{"compound": "SiO2 on Si(001) under 1.5% biaxial compression", "system": "Si atom (bonded to 3 Si at 2.34 to 2.40 Å; 3.5 Å from the defect's centre; 7.6 Å into the Si from the interface) at a Si vacancy (charge -1; spin moment 1 μB; 7.7 Å into the Si from the interface) in a stack", "method": "PBEsol ΔSCF on HSE06 geometries", "remark": "atoms' shifts narrowly missed their lab check; one small model of the interface; the frozen core made Si's shifts 12% too large in test molecules", "final-state relaxation contribution to the Si 2p BE shift vs. the same atom with no defect [eV]": -0.20}
{"compound": "HfO2/SiO2 on (001) Si0.75Ge0.25 coherently strained to silicon", "system": "Si atom (bonded to 3 Si at 2.35 to 2.41 Å; 2.2 Å from the defect's centre; 7.3 Å into the Si0.75Ge0.25 from the Si0.75Ge0.25/SiO2 interface at the channel's lower face) at a Si vacancy (charge -1; spin moment 1 μB; 7.3 Å into the Si0.75Ge0.25 from the Si0.75Ge0.25/SiO2 interface at the channel's upper face) in a stack", "method": "PBEsol ΔSCF on HSE06 geometries", "remark": "atoms' shifts narrowly missed their lab check; one small model of the interface; the alloy is an ordered stand-in; includes a move of the unpaired electrons, which photoemission may not show; the frozen core made Si's shifts 12% too large in test molecules", "final-state relaxation contribution to the Si 2p BE shift vs. the same atom with no defect [eV]": -0.50}
{"compound": "SiO2 on the Si3N4 substrate", "system": "Si atom (bonded to 4 N at 1.70 to 1.75 Å; 2.8 Å from the defect's centre; 6.2 Å into the amorphous Si3N4 from the other interface) at interstitial Si (charge +2; 6.8 Å into the amorphous Si3N4 from the interface) in a stack", "method": "PBEsol ΔSCF on HSE06 geometries", "remark": "atoms' shifts narrowly missed their lab check; one small model of the interface; includes a wider rearrangement of the stack; a bond of the stack has broken; the frozen core made Si's shifts 12% too large in test molecules", "final-state relaxation contribution to the Si 2p BE shift vs. the same atom with no defect [eV]": 0.02}